First-principles data

Formula, Case, Functional, Remark, Fermi level above the amorphous InGaZnO₄ VBM at which charge states +5 and +4 have equal formation energy [eV]
V_O+SH near the interface of amorphous SiO₂ on amorphous InGaZnO₄, 0.8 Å into the amorphous InGaZnO4 from interface 1, DFT-HSE06, one site in one model; one charge is only metastable; the glass itself may hold the carrier; the passivant doesn't stay bonded at the defect; includes a wider rearrangement of the stack; an unsure charge correction; this method missed its lab check, 2.97